First-principles data

At the PBEsol level, Re on Ru's site in RuAl (Pm-3m) (remark: it's magnetic in only some functionals) shows a μ_Re of the defect atom (local, > 0 if aligned with the cell moment) of 0.00 Bohr magnetons.